DFT results

When B1 cerium monosulfide is calculated with DFT (LDA), the spin moment at the Ce site is 0.00 μB. Experimentally, it has an ordered moment of 0.57 μB (cubic, for Ce, 4.2 K).

We ran BLYP on CeSn3 (Pm-3m, no. 221) and found that its spin moment at the Ce site is 0.91 μB.